[DFT-r2SCAN] cubic titanium mononitride (TiN) (Fm-3m), free-standing (111) slab, 1.83 nm thick,, 15 atomic layers, both faces Ti-terminated, 300 K, current along [10-1] (remark: not checked against measurements; magnetic here, unlike the bulk, perhaps spuriously): ballistic-limit G/W (chemical potential shift Δμ = -0.2 eV) = 14.1 G₀/nm, ballistic-limit G/W (chemical potential shift Δμ = -0.1 eV) = 14.6 G₀/nm, ballistic-limit G/W (chemical potential shift Δμ = +0.1 eV) = 16.0 G₀/nm, ballistic-limit G/W (chemical potential shift Δμ = +0.2 eV) = 17.2 G₀/nm
[rev-vdW-DF2//r2SCAN+rVV10] Si(100)-(2×1), with one H on each dimer atom, reaction TiI4 → TiI3* + I* (opening one of the surface's Si-Si bonds), 1.18 nm² cell (remark: r2SCAN+rVV10 missed its lab check on barriers): reaction barrier from the adsorbed state = 1.37 eV, apparent barrier (transition state vs. separated reactants) = 0.91 eV
[rev-vdW-DF2] the reaction CH3CC* + O* → CH2CC* + OH* on W(110) (remark: not checked against measurements): energy of reaction with all species adsorbed separately = 1.41 eV
[r2SCAN+rVV10//rev-vdW-DF2] CH3N(CH3)CH2CH2NCH2 adsorbed on the Ni/Si termination of NiSi(111) (remark: the same calculation in rev-vdW-DF2 missed its lab check on binding energies): ΔG of adsorption at 200 °C and a pressure of 10 Pa, harmonic adsorbate model = -1.58 eV, ΔG of adsorption at 300 °C and a pressure of 10 Pa, harmonic adsorbate model = -1.24 eV, ΔG of adsorption at 400 °C and a pressure of 10 Pa, harmonic adsorbate model = -0.92 eV
[RPBE on r2SCAN+rVV10 geometries] single Bi atom on freestanding pristine graphene (remark: not checked against measurements): out-of-plane migration barrier through the layer from the landing site = 13.27 eV
[r2SCAN+rVV10//rev-vdW-DF2] Ta(HN(CH3)2)(NH2) adsorbed on N-terminated ε-TaN(10-11) (remark: the same calculation in rev-vdW-DF2 missed its lab check): formation energy ΔE_f with respect to solid tantalum and gaseous CH4, NH3 and H2 = -0.31 eV
[ωB97M-V//r2SCAN+rVV10] amorphous Si3N4 with 4.3×10¹⁴ cm⁻² NH2 and 4.3×10¹⁴ cm⁻² NH, reaction [C2F3O2]* + Mo(CO)6 → [C2F3O2]Mo(CO)5* + CO at a full inhibitor layer of CF3COOH (bound by CF3COOH + NH2* → C2O2F3* + NH3; 3.4 per nm²), 1.16 nm² cell (remark: not checked against measurements; its edge-sharing tetrahedra may be unusually reactive; one patch of a glass that a learned potential made; the slab has a lower form): apparent barrier (transition state vs. separated reactants) = 0.76 eV, reaction barrier from the adsorbed state = 1.46 eV, ΔE_rxn (separated reactants → adsorbed products) = 0.47 eV, reaction energy to the fully separated products, referenced to the separated reactants = 0.48 eV
[DFT-r2SCAN] In2O3 (cubic, Ia-3) with a substitutional W content of 9.5×10²⁰/cm³ (3.12% of In lattice sites), periodic array of neutral dopants, site beside 6 O, at the undoped r2SCAN lattice, site symmetry 2, no spin-orbit coupling (remark: not checked against measurements; another form is close in energy, and other methods may prefer it): Fermi level position above the CBM = 1.182 eV